Calculated properties

When Al₅Ir₂Ta in I4/mmm, no. 139 (keeping the TaCo₂Al₅ lattice) is calculated with PBEsol, the bulk modulus is 251 GPa. When Sr₂TeSe₂ in I4/mmm, no. 139 (under 4 GPa pressure) is calculated with rMS-RPBEl, the mean electron effective mass is 0.32 m_e. When IrZrSr₂O₆ in C2/m, no. 12 (under 6 GPa pressure) is calculated with r2SCAN, the density of states within about 0.2 eV of the Fermi level is 0.333 states/eV per atom, the spin polarisation near the Fermi level is -90.41 % and the largest spin moment on one atom is 0.519 μB. When TiHfCd₂O₆ in R3, no. 146 (+3% strain along [0001], no Poisson relaxation) is calculated with HSE06 (remark: doubtful), the hole mass (harmonic mean over directions) is 1.707 m_e.